Simulation summary

r²SCAN+rVV10//rev-vdW-DF2 predicts that SiH<sub>3</sub>N(CH<sub>3</sub>)<sub>2</sub>(a) → N(CH<sub>3</sub>)<sub>2</sub>(a) + SiH<sub>3</sub>(a) on the molybdenum (111) surface (remark: the same calculation in rev-vdW-DF2 missed its lab check; it probably has a faster way to split; no saddle was found on the path) has an energy of the highest point on the proposed path relative to the adsorbed reactant of 0.14 eV and an apparent activation energy along the proposed path, relative to the reactant in the gas phase of -2.42 eV.
ωB97X-D3(BJ) predicts that the product complex of the gas-phase protolysis Mo(CH2CHCH2)Cp(CO)2 + HBr → MoCpBr(CO)2 + CH3CHCH2 (2S+1 = 1) has a Mo-C bond length (bond that breaks during the reaction) of 2.27 Å, a Mayer bond order (MBO) of the Mo–C bond cleaved during the reaction of 1.27, a H-Br bond length (bond that breaks during the reaction) of 4.91 Å, a Mayer bond order (MBO) of the H–Br bond cleaved during the reaction of 0.00, a d(Mo–Br) for the bond formed by the reaction of 2.63 Å and a Mayer bond index of the Mo-Br bond that the reaction creates of 0.88.
DD-PBE0 on HSE06 geometries gives the carbon-silicon pair (C<sub>Si</sub>–Si<sub>C</sub>) in 4H-carborundum (4H polytype, charge +1, spin 1/2, on the hexagonal site of C and the quasi-cubic site of Si, about Cs symmetry, nucleus: C with 3 C at 1.64 to 1.65 Å and 1 Si at 1.84 Å, part of the defect, 1.84 Å from the atom with the most spin) an isotropic ¹³C hyperfine coupling constant of -4.82 MHz, an axial component b of the carbon-13 hyperfine tensor (A∥ = a + 2b) of 0.77 MHz and a spin density integrated over the atom's Voronoi cell of 0.001 electrons.
HSE06 predicts that chromium replacing aluminum in 2H-aluminium nitride (charge +2, spin 1/2, about Cs symmetry, nucleus: Al with 4 N at 1.87 to 1.97 Å, 3.16 Å from the atom with the most spin, mean of 2 alike) has a ²⁷Al quadrupolar coupling constant of 8.00 MHz, a quadrupole asymmetry parameter of 0.30, a spin density integrated over the atom's Voronoi cell of 0.005 electrons, a local s-channel spin population (PAW-sphere projection) of 0.001 electrons and a p-projected spin magnetization within the atom's PAW sphere of 0.003 electrons.
HSE06 gives Li on Mg's site next to Li on Mg's site in MgO (Fm-3m) (in its lowest form at each charge) (remark: the pair may not be bound; not checked against measurements) a formation energy relative to the unstrained crystal at -1.5% hydrostatic volume strain, charge -2, Fermi energy at the valence band edge of 32 meV, a formation energy relative to the unstrained crystal at +1.5% hydrostatic volume strain, charge -2, Fermi energy at the valence band edge of -38 meV, a formation energy shift for q = -2 at E<sub>F</sub> = E<sub>V</sub> under -2% in-plane biaxial strain on (001), energetically preferred orientation of -96 meV, a formation energy shift for q = -2 at E<sub>F</sub> = E<sub>V</sub> under +2% in-plane biaxial strain on (001), energetically preferred orientation of -174 meV, an E<sub>form</sub>(ε = -1%) − E<sub>form</sub>(ε = 0), uniaxial σ ∥ [110], q = -2, E<sub>F</sub> = E<sub>V</sub>, lowest-energy orientation of -56 meV and an E<sub>form</sub>(ε = +1%) − E<sub>form</sub>(ε = 0), uniaxial σ ∥ [110], q = -2, E<sub>F</sub> = E<sub>V</sub>, lowest-energy orientation of -112 meV.
optB88-vdW//rev-vdW-DF2 predicts that AlH(CH<sub>3</sub>)<sub>2</sub>* → Al(CH<sub>3</sub>)<sub>2</sub>* + H* on Cl-precovered, Al-terminated Al<sub>3</sub>Ti(110) (10.0 Cl/nm²) (simulation cell of 1.4 nm² in the surface plane) (remark: the same calculation in rev-vdW-DF2 missed its lab check on clean surfaces' barriers; the layer has a lower arrangement that the search missed; the barrier may be far too high, as the path may not begin at the reactant's lowest pose; the saddle has no imaginary mode on a rigid slab; the surface itself rearranges; may include a further rebuilding of the surface; any barrier to entering the layer is left out) has a transition-state energy relative to the gas-phase reactant of -1.20 eV.
r²SCAN+rVV10 predicts that a shorted Hf<sub>0.5</sub>Zr<sub>0.5</sub>O<sub>2</sub>-based FeCAP (Pca21 phase, (111) orientation) with Ir(111) electrodes (6 cation planes thick, ordered alloy, fcc Ir strained to fit the film, abrupt single-domain model, polarization counted from cubic fluorite, with 1/2 O removed and 1/2 N added for each outermost cation at its top interface, polarized toward the top interface) (remark: not checked against measurements) has a top-contact Schottky barrier for electrons minus that of the stoichiometric contact of -0.54 eV.
ωB97M-V//ωB97X-D3(BJ) gives gaseous Rh(CH3O)2F4 a ground-state multiplicity of 4.
r2SCAN gives a Zn atom (bonded to 4 O; 3.53 Å from the defect) at interstitial H (charge -1; as H on metal; nearest metals In at 1.9 Å, In at 2.0 Å, In at 2.6 Å, In at 3.2 Å and In at 3.5 Å) in a-In-Zn-O (cation ratio In:Zn = 1:1) (remark: such values missed their lab check; a learned potential made the glass; usually not the lowest form at this charge) a nuclear quadrupole coupling constant C_Q of ⁶⁷Zn of 18.1 MHz and a η (EFG) of 0.83.
r²SCAN ΔSCF predicts that the arsenic-boron pair (As<sub>Ga</sub>–B<sub>Ga</sub>) in zinc-blende gallium monoarsenide (#216) (charge 0, atom: Ga with 4 As at 2.44 to 2.49 Å, 4.0 Å from the defect) (remark: such values missed their lab check, which had only other elements; one k-point can split like atoms by about 0.3 eV) has a binding-energy shift of the Ga 2p photoemission peak from its position in the defect-free material of 0.09 eV, a Ga 2p initial-state CLS vs. defect-free bulk of 0.11 eV and a screening contribution to the Ga 2p binding-energy shift with respect to the pristine crystal of -0.02 eV.
HSE06 predicts that bismuth replacing yttrium in bixbyite yttrium sesquioxide (charge -1, spin 1/2, on the Y site with 6 O at a mean 2.28 Å, about C3 symmetry, nucleus: O with 3 Y at 2.19 to 2.28 Å, 2.61 Å from the atom with the most spin, mean of 3 alike) (remark: this charge is never the stable one) has a p-projected spin magnetization within the atom's PAW sphere of 0.026 electrons.
r2SCAN gives Nb-doped Ir Σ5 (210)[001] symmetric tilt grain boundary (fcc) (Ir substitutional site, 2.8 Å off the boundary plane, 1 solute/0.83 nm²) (remark: this method missed its lab check) an impurity segregation energy with respect to the substitutional position in bulk Ir (negative = attractive) of -0.18 eV.
HISS predicts that interstitial N in monoclinic ZrO2 (P21/c) (net spin 0 μB at charge +1 and 1 μB at charge 0, in a metastable form at charge +1) (remark: a lower electronic state was found; one charge is never the lowest (negative U); from an extrapolated curve; such values missed their lab check) has a Franck–Condon relaxation energy in charge state 0 after a vertical transition from charge state +1 of 5.23 eV.
rev-vdW-DF2 predicts that adsorbed RuH<sub>2</sub>(PF<sub>3</sub>)<sub>4</sub> splitting into adsorbed RuH<sub>2</sub>(PF<sub>3</sub>)<sub>3</sub> and adsorbed PF<sub>3</sub> on the Al-terminated (100) facet of RuAl, precovered with 4.3 C<sub>2</sub>H<sub>5</sub> nm⁻² (simulation cell of 1.61 nm² in the surface plane) (remark: this method missed its lab check on clean surfaces' barriers; the barrier may be too high, as the path starts above the reactants' lowest state; the clean surface's value is doubtful) has a transition-state destabilization relative to the clean surface, both energies referenced to the gas (positive = less stable) of 1.74 eV.
LC-ωPBE-D3(BJ)/SMD//B3LYP-D4 gives the aqueous cleavage of the Si-C bond of SiF3-CH2F (a cluster model of a low-k film, as made or after a plasma) by OH⁻ (3 further explicit waters, etchant at 1 mol/L, associative path) (remark: this method missed its lab check) an overall free-energy barrier ΔG‡ (25 °C, largest climb from the reactants or any earlier minimum) of 137.3 kJ mol⁻¹ and a log10 of the Eyring rate constant per bond (s⁻¹) at 25 °C and 1 M etchant of -11.3.
r²SCAN+rVV10 predicts that Y/W co-doped orthorhombic Pbcn HfO<sub>2</sub> with 12.5% Y and 6.25% W on the cation sites (σ = 0, single SQS configuration, Hf<sub>26</sub>Y<sub>4</sub>W<sub>2</sub>O<sub>64</sub>) (remark: not checked against measurements) has a shortest axis of the pseudocubic unit cell of 4.947 Å, a b<sub>pc</sub> (a<sub>pc</sub> ≤ b<sub>pc</sub> ≤ c<sub>pc</sub>) of 5.216 Å and a largest pseudocubic lattice parameter of 5.722 Å.
r²SCAN+rVV10 on rescaled rev-vdW-DF2 geometries predicts that H in place of one Ru atom in the top plane of the Ru(10-11) surface (H sits at the side of the vacancy, whose formation is included) (remark: the same calculation in rev-vdW-DF2 missed its lab check on pure metals) has a ΔE<sub>sub</sub> for H replacing Ru, gas-phase ½ H<sub>2</sub> and solid Ru references of 0.42 eV and an E<sub>segr</sub> from a like site at 4.4 Å depth to this site (negative if exothermic) of -2.17 eV.
r²SCAN+rVV10 predicts that an O dangling bond (backed by two Hf) near the interface of amorphous HfO<sub>2</sub> on monolayer MoS<sub>2</sub> (1.2 Å into the amorphous HfO2 from interface 1, total charge 0, reaction: O-H → bare O + H on a nearby anion) (remark: one path at one site in one model; the products have a lower arrangement; not checked against measurements) has an E<sub>a</sub>,rev of 0.28 eV and an energy of the final state relative to the initial state of 0.52 eV.
transition-state theory on HSE06-D3(BJ)//r²SCAN+rVV10 gives the reaction O-Ta(NtBu)(NEt2)2* + H2O → O-Ta(NtBu)(NEt2)(OH)* + HNEt2 (co-reactant's ligand exchange; following O-H* + Ta(NtBu)(NEt2)3 → O-Ta(NtBu)(NEt2)2* + HNEt2; the grafted Ta is bonded to two O of the surface) on monoclinic HfO<sub>2</sub>(-111) ALD starting surface with 2.3 terminal hydroxyls and 2.3 bridging hydroxyls (OH) per nm² (1.31 nm² slab cell) (remark: r2SCAN+rVV10 missed its lab check on barriers; a higher saddle may lie on the way; the barrier may be largely the molecule's release from another site) a common logarithm of the barrier-crossing frequency per free site, in s⁻¹, from the gas at 1 Torr and 300 °C of 1.9, a common logarithm of the barrier-crossing frequency per free site, in s⁻¹, from the gas at 1 Torr and 400 °C of 1.9, a log₁₀ of the first-order rate constant for reaction from the adsorbed state, in s⁻¹, at 100 °C of -1.4, a log₁₀ of the first-order rate constant for reaction from the adsorbed state, in s⁻¹, at 200 °C of 1.6, a log₁₀ of the first-order rate constant for reaction from the adsorbed state, in s⁻¹, at 300 °C of 3.5 and a log₁₀ of the first-order rate constant for reaction from the adsorbed state, in s⁻¹, at 400 °C of 4.9.
PW6B95-D3(BJ)//ωB97X-D3(BJ) predicts that the reactant complex of the gas-phase protolysis Ta(CH3)3Cl2 + PH3 → Ta(CH3)2(PH2)Cl2 + CH4 (singlet) (remark: not checked against measurements) has a H<sub>rel</sub> (298 K, separated reactants as zero) of -5.1 kJ mol⁻¹.
ωB97X-D3(BJ) gives gaseous CoCp(CO)(OH2) (name: aqua(carbonyl)(cyclopentadienyl)cobalt) (remark: a ground state's spin is unsure) a zero-point vibrational energy of 3.148 eV.
rev-vdW-DF2 predicts that the reaction Mo(N(CH3)2)4* → Mo(CH3NCH2)(N(CH3)2)3* + H* on Si-terminated tetragonal MoSi2(112) precovered with 4.8 I per nm² (simulation cell of 1.65 nm² in the surface plane) (remark: this method missed its lab check on clean surfaces' barriers; includes a transfer of charge that depends on the cell, and is probably overstated; the layer rearranges into a higher form than its reference, and a lower one may exist) has an energy barrier for the surface reaction from the adsorbed initial state of 1.28 eV.
HSE06 predicts that the carbon-silicon pair (C<sub>B</sub>–Si<sub>B</sub>) in boron nitride (#216) (most stable geometry for each charge state) (remark: not checked against measurements) has a relaxation volume of the defect with charge 0 of 8.1 Å³, a lower bound over defect orientations of the formation energy change per unit tensile biaxial strain in the (001) plane, defect charge 0 of -346 meV/%, a maximum dE_f/dε over defect orientations for biaxial tensile strain in the (001) plane, charge state 0 of -259 meV/%, a dE_f/dε for uniaxial stress ∥ [110] (ε > 0 in tension, q = 0, min. over orientations) of -279 meV/% and a strain derivative of the defect formation energy for uniaxial stress along [110] (tensile strain positive), charge state 0, maximum over defect orientations of -71 meV/%.
HSE06 on r²SCAN+rVV10 geometries predicts that a bilayer of WSiGeN4 (N-Si-N-W-N-Ge-N from the bottom) on MoSi2N4 in AbBcBbA CbBaBbC stacking (stacking listed bottom to top, anions in uppercase, layers strained to a common in-plane lattice constant) (remark: not checked against measurements) has a VBM at Γ relative to the vacuum level above of -6.001 eV, a layer-resolved VBM weight (layer 1, numbered bottom to top) of 1 %, a layer-resolved VBM weight (layer 2, numbered bottom to top) of 99 %, a conduction band minimum at K relative to the top vacuum level of -4.183 eV, a proportion of the conduction-band-edge state localised in layer 1 from the bottom of 100 % and a proportion of the conduction-band-edge state localised in layer 2 from the bottom of 0.00 %.
PBEsol on r²SCAN geometries predicts that the recoil ejection of V from the surface of bare (100)-oriented VN surface (momentum imparted along the outward normal to V lying 0.33 Å below the uppermost atom and held to the surface by 5 V-N bonds, 0.67 nm² surface cell at 0 K) (remark: not checked against measurements; the free atom's calculated spin isn't the real one's) has an unrelaxed removal energy of neutral V (all atoms fixed) of 9.32 eV.
HSE06 ΔSCF on r²SCAN geometries gives the gallium-nitrogen pair (Ga<sub>Ge</sub>–N<sub>Ge</sub>) in diamond-cubic germanium (#227) (at the measured lattice, charge 0, atom: Ge with 1 N at 2.08 Å and 3 Ge at 2.50 to 2.52 Å, 2.1 Å from the defect) (remark: such values missed their lab check; one k-point can split like atoms by about 0.3 eV) a binding-energy shift of the Ge 2p photoemission peak from its position in the defect-free material of 0.70 eV.
DD-PBE0 on HSE06 geometries gives the aluminum-hydrogen pair (Al<sub>La</sub>–H<sub>i</sub>) in hexagonal lanthanum sesquioxide (#164) (charge 0, spin 1/2, about C1 symmetry, nucleus: Al with 4 O at 1.79 to 1.80 Å, part of the defect, 4.08 Å from the atom with the most spin) (remark: this charge is never the stable one; the cell is far too small for this state; the isotropic part lacks core polarization) a ²⁷Al isotropic hyperfine coupling constant of 12.3 MHz and a ²⁷Al anisotropic hyperfine constant b (A∥ = a + 2b) of 0.27 MHz.
r²SCAN with a full core hole predicts that an O atom (neighbours Zn at 1.84 Å (which has 3 O), Zn at 1.89 Å (4 O), In at 2.07 Å (5 O); 2.65 Å from the defect) at an O vacancy (charge 0; the missing O was bonded to 3 In and 1 Zn; nearest metals In at 1.8 Å, In at 2.1 Å, Zn at 2.4 Å, In at 2.4 Å and Ga at 2.9 Å) in In-Ga-Zn oxide (amorphous, 3:1:1 metal atomic ratio) (1 eV smearing, energy calibration from the experimental ZnO peak position) (remark: such values missed their lab check; a learned potential made the glass) has a leading-edge position of the O K-edge XAS at σ<sub>abs</sub> = 0.25 Mb of 531.66 eV, a centre of gravity of the oxygen K-edge X-ray absorption spectrum over 528–548 eV of 538.68 eV, a 1st peak energy in O K-XANES (of 4 peaks) of 533.5 eV, an energy of the 2nd of 4 maxima in the oxygen K-edge X-ray absorption spectrum of 535.1 eV, an E<sub>peak</sub> (O K-edge absorption, peak 3 of 4) of 543.1 eV and an energy position of peak 4 of 4 in the O K-edge X-ray absorption near-edge structure of 546.6 eV.
r2SCAN predicts that the fluorine-vacancy pair (F<sub>O</sub>–V<sub>O</sub>) in hafnium(IV) silicate (#141) (in the q = -1 charge state) has a Bader atomic charge at a single O site (distance to defect centre: 5.8 Å) of -1.43 e.
rev-vdW-DF2 predicts that the band of the antisymmetric deformation of CH3 bonded to Si (6 modes per cell) at the reacting site after the step SiMe3(NMe2) → SiMe3* + NMe2* on Al(111) (clean) (lateral cell size 1.1 nm²) (remark: such values missed their lab check in r2SCAN+rVV10; the product may have lower forms) has an intensity-weighted band centre (harmonic) of 1401 cm-1.
r²SCAN ΔSCF predicts that an In atom (neighbours O at 2.07, 2.09, 2.21, 2.22, 2.26 and 2.47 Å; nearest metal Ga at 2.95 Å; 3.39 Å from the defect) at an O vacancy (charge +2; the missing O was bonded to 1 In and 2 Ga; nearest metals Ga at 1.8 Å, Ga at 2.3 Å, In at 2.5 Å, In at 3.1 Å and In at 3.4 Å) in amorphous In-Ga oxide (In:Ga = 1:1) (remark: not checked against measurements; a learned potential made the glass; without the cell's charged background, about 0.2 eV higher per unit of positive charge) has an In 3d BE shift vs. mean In BE of the defect-free film of -0.01 eV.
RPBE on rescaled r²SCAN geometries predicts that a freestanding 1.12-nm-thick (101)-oriented thin film of copper dialuminide (#140) (18-atomic-layer slab, both surfaces Al-terminated, unrelaxed spacing of 0.34 Å to the subsurface Cu layer, ordered Cl adlayer (4.3 atoms/nm²) on the top surface, T = 300 K, transport along [1-1-1]) (remark: not checked against measurements) has a ballistic conductance per width G/W at -0.2 eV relative to the Fermi level of 7.93 G₀/nm, a ballistic conductance per width G/W at -0.1 eV relative to the Fermi level of 7.23 G₀/nm, a ballistic conductance per width G/W at +0.1 eV relative to the Fermi level of 6.40 G₀/nm and a ballistic conductance per width G/W at +0.2 eV relative to the Fermi level of 6.56 G₀/nm.